Simulation summary

We ran PBE0-D3(BJ)//ωB97X-D3(BJ) on dissociative electron attachment to gas-phase ReO(NH2) forming NH2⁻ and ReO (remark: not checked against measurements; a ground state's spin is unsure; lacks the spin-orbit correction) and found that its thermochemical threshold at 0 K is 3.71 eV.

We ran ωB97M-V//ωB97X-D3(BJ) on the SbH2⁺ + Br + 2e⁻ channel in electron ionization of gaseous SbH2Br (remark: not checked against measurements) and found that its thermochemical threshold at 0 K is 11.23 eV.

We ran PBE0-D3(BJ)//ωB97X-D3(BJ) on dissociative electron attachment to gas-phase BCl(OH2) giving B(OH2)⁻ (a weakly bound complex of fragments) + Cl (remark: not checked against measurements) and found that its thermochemical threshold at 0 K is -0.45 eV.

When the gas-phase dissociative ionization e⁻ + NiCl2(cod) → NiCl(cod)⁺ + Cl + 2 e⁻ (cod: 1,5-cyclooctadiene) is calculated with r2SCAN-D4//ωB97X-D3(BJ) (remark: not checked against measurements; a ground state's spin is unsure), the thermochemical threshold at 0 K is 10.12 eV.

We ran B2GP-PLYP-D3(BJ)//ωB97X-D3(BJ) on the dipolar dissociation (DD) channel e⁻ + WFCl5 → F⁻ + [WCl5]⁺ + e⁻ (gas phase) (remark: not checked against measurements) and found that its thermochemical threshold at 0 K is 8.92 eV.

We ran CCSD(T)//ωB97X-D3(BJ) on the gas-phase dissociative ionization e⁻ + AlMeBr → AlBr⁺ + CH3 + 2 e⁻ (remark: not checked against measurements) and found that its thermochemical threshold at 0 K is 10.50 eV.

When the gas-phase dissociative electron attachment e⁻ + SiH(OMe) → SiH⁻ + OCH3 is calculated with B2GP-PLYP-D3(BJ)//ωB97X-D3(BJ) (remark: not checked against measurements), the thermochemical threshold at 0 K is 3.49 eV.

When the gas-phase ion-pair formation e⁻ + AsFBr2 → AsFBr⁺ + Br⁻ + e⁻ is calculated with PBE0-D3(BJ)//ωB97X-D3(BJ) (remark: not checked against measurements), the thermochemical threshold at 0 K is 8.18 eV.

When neutral loss of CF3 on electron ionization of gas-phase P(CF3)3 (giving rearranged P(CF3)2⁺ + 2e⁻) is calculated with r2SCAN-D4//ωB97X-D3(BJ) (remark: not checked against measurements), the thermochemical threshold at 0 K is 11.21 eV.

When the gas-phase dissociative ionization e⁻ + TiCpMe3 → TiMe3⁺ + Cp + 2 e⁻ is calculated with PBE0-D3(BJ)//ωB97X-D3(BJ) (remark: not checked against measurements), the thermochemical threshold at 0 K is 10.56 eV.

We ran ωB97M-V//ωB97X-D3(BJ) on the electron-induced loss of a singly charged chlorine cation from gas-phase TaCl4(OCH2CF3) leaving neutral TaCl3(OCH2CF3) and 2 free electrons (remark: not checked against measurements) and found that its thermochemical threshold at 0 K is 16.76 eV.

When dissociative electron capture by gaseous WI3 to give WI2⁻ and atomic iodine is calculated with r2SCAN-D4//ωB97X-D3(BJ) (remark: not checked against measurements), the thermochemical threshold at 0 K is 0.82 eV.